| Compound | Symmetry | System | Method | Lattice constant a [Å] | Lattice constant b [Å] | Lattice constant c [Å] | Density [g/cm³] | Mean distance to the nearest neighbour [Å] | Shortest distance from V to its first shell of neighbours [Å] |
|---|---|---|---|---|---|---|---|---|---|
| Mo1 Se8 V2 W1 | Cm, monoclinic | -0.8% isotropic strain within the (100) plane | r2SCAN+D3(BJ) | 12.89 | 3.282 | 11.37 | 7.082 | 2.473 | 2.416 |